{"formula": "amorphous InGaZnO4 (cooled at 270 K/ps)", "case": "O atom (bonded to 3 In and 1 Zn; 3.88 Å from the defect) at interstitial H (charge +1; as a hydroxyl; nearest metals Zn at 2.3 Å, In at 2.6 Å, Ga at 2.6 Å, Zn at 2.7 Å and In at 3.0 Å)", "xc": "r2SCAN", "remark": "such values missed their lab check; a learned potential made the glass", "¹⁷O quadrupole coupling constant (C_Q) [MHz]": 3.14, "EFG tensor asymmetry": 0.88}
{"formula": "Mo(110) (clean surface)", "case": "C atom (bonded to 3 H and C) of intact adsorbed EtSH, coverage 0.89 per nm²", "xc": "r²SCAN ΔSCF on r²SCAN+rVV10 geometries", "remark": "not checked against measurements; at best metastable, as a reacted form is lower; the hole is probably overscreened in this small cell; a charge-transfer final state, so the main line may lie higher", "core-level C 1s binding-energy shift (relative to C bonded to 3 H and C in gaseous EtSH, after adding the adsorbate-free surface's work function) [eV]": -0.90, "final-state (screening) part of the C 1s shift (relative to C bonded to 3 H and C in gaseous EtSH, after adding the adsorbate-free surface's work function) [eV]": -1.99}
{"formula": "SiMe3F adsorbed on bare Ru(0001)", "case": "coverage 0.99 per nm², intact", "xc": "r²SCAN+rVV10", "remark": "this method missed its lab check; at best metastable, as a reacted form is lower in r2SCAN+rVV10", "binding energy to the surface (negative if bound) [eV]": -0.66}
{"formula": "reaction Al(CH3)3* → Al(CH3)2* + CH3* on Al/Ni-terminated NiAl(110) precovered with 7.5 CH3 per nm²", "case": "0.94 nm² cell", "xc": "rev-vdW-DF2", "remark": "this method missed its lab check on clean surfaces' barriers; the barrier may be too high, as the path starts above the reactants' lowest state; the saddle has no imaginary mode on a rigid slab; it binds differently on the clean surface", "ΔETS relative to the clean surface (gas-phase reference for both) [eV]": 1.33}
{"formula": "wurtzite ZnO", "case": "substitutional S impurity at the O site, neutral, averaged over directions", "xc": "r²SCAN + T-matrix and Boltzmann transport", "remark": "this method missed its lab check", "lattice contribution to the thermal conductivity at room temperature with 1 × 10¹⁷ defects per cm³ [W m⁻¹ K⁻¹]": 48.1, "lattice thermal conductivity κL (300 K, 1e18 defects/cm³) [W m⁻¹ K⁻¹]": 48.0, "phonon contribution to the thermal conductivity at room temperature with 1 × 10¹⁹ defects per cm³ [W m⁻¹ K⁻¹]": 46.8, "lattice thermal conductivity (LTC) with 1 × 10^20 defects/cm^3 at room temperature [W m⁻¹ K⁻¹]": 39.4, "lattice thermal conductivity at room temperature for a defect concentration of 1 × 10²¹ cm⁻³ [W m⁻¹ K⁻¹]": 22.6}
{"formula": "a-SiO2 with a surface OH coverage of 4.1 per nm²", "case": "reaction HCOOH → O2CH* + H* (by O-H scission, opening one of the surface's Si-O bonds), 1.45 nm² cell", "xc": "ωB97M-V//r²SCAN+rVV10", "remark": "not checked against measurements; one patch of a glass that a learned potential made; the slab has a lower form", "annealed-surface reaction energy, separated reactants to adsorbed products [eV]": -1.06}
{"formula": "TiN (100), bare", "case": "reaction HfCp2Cl2 → Hf(C5H5)2Cl* + Cl* (HfCp2Cl2 = dichlorobis(cyclopentadienyl)hafnium), 1.16 nm² cell", "xc": "r²SCAN+rVV10", "remark": "this method missed its lab check on barriers", "Ea from the adsorbed state [eV]": 0.46, "saddle-point energy relative to the isolated reactants [eV]": -0.86}
{"formula": "freestanding (011)-oriented HfO2 thin film 8 cation layers thick, cut from the ferroelectric orthorhombic Pca2_1 phase", "case": "polar axis c, with 1 H2O taken up on each face and 1 × (H⁺ taken off on the positive face and H⁺ added on the negative face) per 37 Å² cell", "xc": "r²SCAN+rVV10", "remark": "not checked against measurements", "mean metal–ligand bond distance ⟨d⟩ in metal layer 7 numbered from the positive polar face [Å]": 2.133, "mean metal–ligand bond distance ⟨d⟩ in metal layer 8 numbered from the positive polar face [Å]": 2.085}
{"formula": "unmodified copper (111)", "case": "ordered monolayer of the carboxylic acid C7HF5O2 (R-COOH → RCOO* + ½ H2, R = pentafluorophenyl), 2.6 molecules per nm², 1 per cell", "xc": "optB88-vdW on rev-vdW-DF2 geometries", "remark": "this kind of calculation missed its lab check; such changes were mostly too negative; noisy by about 0.05 eV", "work function change upon coating [eV]": 0.29}
{"formula": "the gas-phase dissociation AlMe2(CH2Ph)⁻ → AlMe(CH2Ph) + CH3⁻", "xc": "ωB97M-V//ωB97X-D3(BJ)", "remark": "not checked against measurements", "dissociation energy at 0 K [eV]": 3.67}
{"formula": "4H-SiC(0001), with one OH on each top Si atom", "case": "ordered monolayer of the aminosilane C22H49NSi (O-H* + R-SiMe2(NMe2) → O-SiMe2R* + HNMe2, R = octadecyl), 2.44 molecules per nm², 1 per cell", "xc": "optB88-vdW on rev-vdW-DF2 geometries", "remark": "this kind of calculation missed its lab check; on the hexagonally stacked one of this polytype's two terraces; such changes were mostly too negative", "coating-induced work function change Δφ from the vacuum level shift under flat-band conditions [eV]": -0.18}
{"formula": "bond scission in SiHCl* yielding SiH* + Cl* on hexagonal MoSi2(10-11) terminated by Si atoms", "xc": "rev-vdW-DF2", "remark": "the saddle has no imaginary mode on a rigid slab; the surface itself rearranges", "dTS(Si-Cl), breaking bond [Å]": 2.50, "net atomic Bader charges summed over the adsorbate in the transition state [e]": -0.34, "zero-point vibrational energy correction to the forward reaction barrier [eV]": -0.02}